Calculated properties

Pb2Ge3SeTe4 in Imm2
functional: PET-OMat-S (machine-learned potential)
remark: without LO-TO splitting
highest-frequency Γ mode without LO–TO splitting: 166 cm⁻¹

CdThF6 in #225
functional: r2SCAN+D3(BJ)
remark: without LO-TO splitting
highest-frequency Γ mode without LO–TO splitting: 594 cm⁻¹